Computed values

PBEsol predicts that a film with its surfaces parallel to the (0001) planes of niobium disilicide (around 9 Å in thickness) has a work function Φ of 4.05 eV.
vdW-DF-C09 predicts that a nanosheet of S1 Se1 Ta1 (space group P6_3mc, no. 186) (3-layer-thick film) (remark: doubtful) has a work function Φ of 5.83 eV.
MACE-MPA-0 (machine-learned potential) predicts that Li2 Nb1 O6 Sb1 (space group Amm2, no. 38) has an E_f of -2.08 eV per atom.
PBEsol gives Li2 Nb1 O6 Ta1 (space group R-3, no. 148) a cell parameter a of 5.166 angstrom and a c-axis lattice parameter of 13.73 angstrom.
PBE+D3(BJ) predicts that In3Ga3AsP5 (space group Cm) (remark: doubtful: it includes the strain energy of another functional's geometry) has a mixing enthalpy with respect to R3m InGaAs2 and R3m InGaP2 of 11.16 meV atom⁻¹.
PBEsol gives hafnium incorporated on the titanium sublattice (Hf_Ti) in C1 N1 Ta1 Ti1 (space group P4/mmm, no. 123) (substitution level 1/8) (remark: doubtful: it includes the strain energy of another functional's geometry) a substitution energy E_sub of 0.19 eV.
LDA gives a nanosheet of boron nitride (space group Fmm2, no. 42) (3-layer-thick film) an electron band mass of 0.42 mₑ.
PET-OMat-S (machine-learned potential) gives the neutral platinum vacancy (V_Pt) (site 1 of 3) in Pd1 Pt3 Si4 (space group Pm, no. 6) (32-site supercell, all Δμ = 0 relative to the elemental phases) an energy of formation of 1.83 eV.
PBE predicts that the (001) surface of AlTaO4 (space group C2/m) (6.2 Å film) has an E_surf of 0.70 J/m^2.
revPBE+D3(BJ) predicts that the (110) surface plane of Ag2 Cd1 Li1 (space group Fm-3m, no. 225) (9.4 Å thick layer) (remark: doubtful) has a N(E) within ~0.2 eV of EF of 0.408 states/eV per atom.
PBE gives the neutral indium vacancy (V_In) (3-fold site) in C1 In2 Te1 (space group R3m, no. 160) (periodic cell with 28 atoms) a M_tot per cell of 2.926 μ_B and a maximum spin magnetic moment on a single atom of 0.388 μ_B.
LDA gives a neutral aluminum self-interstitial (Al_i) in Al4 Ge1 O8 (space group C2/m, no. 12) (26-site supercell, all Δμ = 0 relative to the elemental phases) (remark: doubtful: it includes the strain energy of another functional's geometry) an energy of formation of 1.01 eV.
PET-MAD-S 1.6 (machine-learned potential) gives CaMgF4 (space group Cmmm) an average volume per atom of 13.3 Å³ per atom.
PBE gives AgSb3 (space group Pm-3m) (remark: doubtful: the cell and its end members may not have kept one structure) a mixing enthalpy (reference states: Ag and Sb, both in space group Fm-3m) of 46.87 meV atom⁻¹.
WC predicts that the (100) surface plane of Co1 Fe1 Si4 (space group C2/m, no. 12) (12.3 Å thick layer) (remark: doubtful) has a work function Φ of 5.04 eV.
PBE gives a film with its surfaces parallel to the (11-20) planes of Ga1 In1 Li3 (around 9 Å in thickness) a work function Φ of 3.80 eV.